{"compound": "Ti₃Pd₅", "space_group": "P4/mmm", "system": "-2.4% uniaxial strain along [100]", "method": "MS2", "density of states within about 0.2 eV of the Fermi level [states/eV per atom]": 0.645}
{"compound": "Ti4CdSiC2", "space_group": "P-6m2", "method": "HSE06", "density of states within about 0.2 eV of the Fermi level [states/eV per atom]": 0.297, "shear modulus (Hill average) [GPa]": 106.4, "Young's modulus (Hill average) [GPa]": 258.1, "elastic constant C11 [GPa]": 324.9, "elastic constant C12 [GPa]": 77.50, "elastic constant C13 [GPa]": 65.31}
{"compound": "cubic Laves phase LaAl₂", "method": "r2SCAN+SOC", "density of states within about 0.2 eV of the Fermi level [states/eV per atom]": 0.583}
{"compound": "B19 MoPt", "system": "+1% uniaxial strain along [100], other dimensions held", "method": "HSE06", "density of states within about 0.2 eV of the Fermi level [states/eV per atom]": 0.410, "mean Fermi velocity [10⁵ m/s]": 5.695, "energy relative to the unstrained cell [meV/atom]": 2.949, "uniaxial stress, positive in tension [GPa]": 6.110}
{"compound": "La₂InO₂", "space_group": "I4/mmm", "system": "on the lattice of La2BiO2", "method": "r2SCAN", "density of states within about 0.2 eV of the Fermi level [states/eV per atom]": 0.979}
{"compound": "RuCo₂Ni", "space_group": "Cm", "method": "LDA", "density of states within about 0.2 eV of the Fermi level [states/eV per atom]": 1.565, "mean Fermi velocity [10⁵ m/s]": 2.326, "spin polarisation near the Fermi level [%]": -9.14, "largest spin moment on one atom [μB]": 0.980}
{"compound": "SnCdSSe", "space_group": "Pm", "system": "on the lattice of SnGeSSe", "method": "rev-vdW-DF2", "density of states within about 0.2 eV of the Fermi level [states/eV per atom]": 0.070}
{"compound": "PtAg3Cu4", "space_group": "Pmm2", "system": "+0.5% biaxial strain in the (100) plane", "method": "PBEsol", "density of states within about 0.2 eV of the Fermi level [states/eV per atom]": 0.248, "energy relative to the unstrained cell [meV/atom]": 0.205, "mean in-plane stress, positive in tension [GPa]": 0.709}